Computed values

clean W(110), H2 adsorbed on a full inhibitor layer of 1-hexyne (bound by BuCCH → C6H9* + ½ H2; 5.4 per nm²), 1.48 nm² cell, gas at 10 Pa / transition-state theory on rev-vdW-DF2//r²SCAN+rVV10 (remark: r2SCAN+rVV10 missed its lab check on layers' densities and losses) / log10 of the equilibrium fractional coverage by the intact molecule at 250 °C, ignoring reactions -9.4
(101) surface of α-cristobalite SiO$_2$ with 4.9 Si–H bonds per nm², reaction Si-H* + RuO4 → Si-(RuO4·H)*, 1.63 nm² cell, gas at 10 Pa / transition-state theory on r²SCAN+rVV10 (remark: this method missed its lab check on sticking probabilities; a lower, reacted state exists) / Arrhenius activation energy E$_a$ with the adsorbed state as initial state, T = 250 °C 0.40 eV / log10 of the pre-exponential factor for the reaction from the adsorbed state in s⁻¹ at 250 °C 11.9 / log10 of the forward rate constant from the adsorbed state (s⁻¹) at 250 °C 8.1 / base-10 logarithm of the reverse rate coefficient in s⁻¹ at 250 °C -18.1 / log10 of the reaction probability at 250 °C -4.8
amorphous HfO$_2$ film surface with an areal OH density of 6.7/nm², reaction [C2H5S2]* + HfCl4 → Cl* + [C2H5S2]HfCl3 at a full inhibitor layer of 1,2-ethanedithiol (bound by ethanedithiol + OH* → C2H5S2* + H2O; 3.3 per nm²), 1.19 nm² cell / optB88-vdW//r²SCAN+rVV10 (remark: not checked against measurements; one patch of a glass that a learned potential made) / reaction energy before product desorption, relative to the separated reactants -1.21 eV
clean TiN(100) surface, reaction Cu(dmap)2 → Cu(dmap)* + dmap* (Cu(dmap)2 = bis(1-dimethylamino-2-propoxo)copper), 1.78 nm² cell, gas at 10 Pa / transition-state theory on optB88-vdW//r²SCAN+rVV10 (remark: r2SCAN+rVV10 missed its lab check on sticking probabilities; a higher saddle may lie on the way; a lower path may exist; a structure isn't fully relaxed; the adsorbed molecule has a nearly broken bond; the product can fall back, so it assumes a further step that takes 1 s) / log10(net TOF / s⁻¹) at 150 °C, without competing reactions -2.2 / log10(net TOF / s⁻¹) at 250 °C, without competing reactions -1.8 / log10(net TOF / s⁻¹) at 350 °C, without competing reactions -1.4 / log10(net TOF / s⁻¹) at 450 °C, without competing reactions -1.2
amorphous Si3N4 with 4.3 NH2 and 4.3 NH per nm², reaction [C8H18O3P]* + Mo(CO)6 → [C8H18O3P]Mo(CO)5* + CO at a full inhibitor layer of octylphosphonic acid (bound by OctPO3H2 + NH2* → PC8H18O3* + NH3; 4.3 per nm²), 1.16 nm² cell, gas at 10 Pa / transition-state theory on r²SCAN+rVV10 (remark: not checked against measurements; from a constrained structure, not a true saddle; its edge-sharing tetrahedra may be unusually reactive; one patch of a glass that a learned potential made; the slab has a lower form; with estimated vibrations) / Arrhenius activation energy E$_a$ with the adsorbed state as initial state, T = 250 °C 4.40 eV / log10 of the pre-exponential factor for the reaction from the adsorbed state in s⁻¹ at 250 °C 12.2 / log10 of the forward rate constant from the adsorbed state (s⁻¹) at 250 °C -30.1 / log10 of the reaction probability at 250 °C -42.9
ruthenium (0001) surface with an ordered (2×2) oxygen adlayer in hcp hollows at 1/4 monolayer coverage, bis(ethylcyclopentadienyl)ruthenium adsorbed on a full inhibitor layer of butanethiol (bound by BuSH → C4H9S* + ½ H2; 5.7 per nm²), 1.76 nm² cell / transition-state theory on optB88-vdW//r²SCAN+rVV10 (remark: not checked against measurements; with estimated vibrations) / decadic logarithm of the molecular desorption rate constant in s⁻¹ at 150 °C 11.7 / decadic logarithm of the molecular desorption rate constant in s⁻¹ at 250 °C 13.0
clean a-Al$_2$O$_3$ surface, reaction Ru(PhEt)(Et-chd) → Ru(PhEt)* + Et-chd (Ru(PhEt)(Et-chd) = (1-ethyl-1,4-cyclohexadiene)(ethylbenzene)ruthenium), 1.11 nm² cell / HSE06-D3(BJ)//r²SCAN+rVV10 (remark: r2SCAN+rVV10 missed its lab check on barriers; a higher saddle may lie on the way; a lower path may exist; crowded by its periodic images; includes a rearrangement of the surface; one patch of a glass that a learned potential made; the saddle may be that of another motion) / activation energy from the adsorbed state 1.79 eV
amorphous MoO$_3$ surface bearing 4.1 OH groups per square nanometer, a model of the native oxide on Mo metal, reaction Mo(C6H6)2 → Mo(C6H6)* + C6H6, 1.46 nm² cell / rev-vdW-DF2//r²SCAN+rVV10 (remark: not checked against measurements; a structure isn't fully relaxed; one patch of a glass that a learned potential made; other bonds change too) / reaction energy from the separated reactants to the separated products -1.13 eV
clean Cu(111), reaction Ru(EtCp)2 → C14H17Ru* + H* (by C-H scission; Ru(EtCp)2 = bis(ethylcyclopentadienyl)ruthenium) at a full inhibitor layer of isopropanol (bound by iPrOH → C3H7O* + ½ H2; 3.4 per nm²), less one molecule per cell,, 1.48 nm² cell / optB88-vdW//r²SCAN+rVV10 (remark: not checked against measurements; the inhibitors move aside, over an unknown barrier) / apparent barrier (transition state vs. separated reactants) 0.44 eV / activation energy from the adsorbed state 1.59 eV / transition-state destabilization by the inhibitor (positive if raised), inhibited minus uninhibited surface at their respective best sites 0.27 eV / reaction energy before product desorption, relative to the separated reactants -0.15 eV
hydroxylated (0001) surface of hexagonal La$_2$O$_3$ with 10.0 OH groups per nm², tricarbonyl(trimethylenemethane)ruthenium adsorbed on a full inhibitor layer of aniline (bound by aniline + OH* → C6H6N* + H2O; 3.3 per nm²), less one molecule per cell,, 1.20 nm² cell / rev-vdW-DF2//r²SCAN+rVV10 (remark: not checked against measurements; the slab has a lower form; the surface has many forms, and lower ones may exist) / molecular ΔE$_{ads}$ (negative for binding) -0.64 eV
molybdenum (110) surface with an ordered (2×1) oxygen adlayer in three-fold hollows at half-monolayer coverage, reaction Ru(EtCp)2 → C14H17Ru* + H* (by C-H scission, on the surface's metal atoms; Ru(EtCp)2 = bis(ethylcyclopentadienyl)ruthenium), 1.12 nm² cell, gas at 10 Pa / transition-state theory on rev-vdW-DF2//r²SCAN+rVV10 (remark: this method missed its lab check on sticking probabilities; assumes that the H is carried off) / log10(net TOF / s⁻¹) at 150 °C, without competing reactions 2.6 / log10(net TOF / s⁻¹) at 250 °C, without competing reactions 1.9 / log10(net TOF / s⁻¹) at 350 °C, without competing reactions 1.5 / log10(net TOF / s⁻¹) at 450 °C, without competing reactions 1.2
hydroxylated monoclinic ZrO$_2$(-111) with 4.5 bridging OH nm⁻², MoCl5 adsorbed on a full inhibitor layer of butylphosphonic acid (bound by BuPO3H2 + OH* → PC4H10O3* + H2O; 4.5 per nm²), 1.33 nm² cell / HSE06-D3(BJ)//r²SCAN+rVV10 (remark: not checked against measurements; the reference layer relaxed to a lower form) / molecular ΔE$_{ads}$ (negative for binding) -0.77 eV